Calculated properties

Within harmonic transition-state theory on RPBE//rev-vdW-DF2, the reaction Cu(C2H5)* → Cu* + C2H5* on Al-terminated θ-CuAl2(001) is found to have a log₁₀ of the forward rate constant k_f (s⁻¹) at 200 °C of 7.6, a log₁₀ of the forward rate constant k_f (s⁻¹) at 300 °C of 8.4 and a log₁₀ of the forward rate constant k_f (s⁻¹) at 400 °C of 8.9.